* α-Al2O3, Si–H defect pair (Si_Al–H_i), spin state with total moment 0 μB for defect charge 0 and 1 μB for defect charge -1: HISS generalised configuration coordinate offset ΔQ between the 0 and -1 charge states 1.58 amu^½ Å, maximum ionic displacement between the 0 and -1 charge states 0.16 Å
* ferroelectric orthorhombic HfO2, Sc–Sc defect pair (Sc_Hf–Sc_Hf), charge-state-specific ground-state geometry: DD-r2SCAN (remark: the pair may not be bound; not checked against measurements) relaxation volume ΔV_rel of the -2 charge state, Fermi energy at the valence band edge 2.5 Å³, relaxation volume of the defect with charge -2, electron chemical potential at the CBM -1.2 Å³, ∂E^f/∂ε_biax, (001) plane, tensile ε > 0, q = -2, EF = VBM -25 meV/%, ∂E_form/∂ε for [100] uniaxial loading with free lateral relaxation, tensile strain positive, charge -2, Fermi energy at the VBM 37 meV/%